Simulation summary

crystal, symmetry, case, functional, remark, result
Al8ZnPt4Ni6Ti, "P-6m2, no. 187", (0001)-oriented surface, r2SCAN, "on the Ni side of (0001), next to Ni", "ΔE‡_diss(CH4*, r²SCAN) 1.04 eV; DFT-r2SCAN reaction barrier for CH4 dissociation starting from the free molecule and clean surface 0.88 eV; energy of the CH4 dissociation transition state with the r2SCAN functional 0.88 eV"
Nb5Ge4, "Pnma, no. 62", (101)-oriented surface, r2SCAN, "on (101), next to Nb", "ΔE‡_diss(CH4*, r²SCAN) 0.55 eV; DFT-r2SCAN reaction barrier for CH4 dissociation starting from the free molecule and clean surface 0.34 eV; r2SCAN final-state (FS) energy of CH4 split into neighbouring adsorbates -0.20 eV; energy of the CH4 dissociation transition state with the r2SCAN functional 0.34 eV"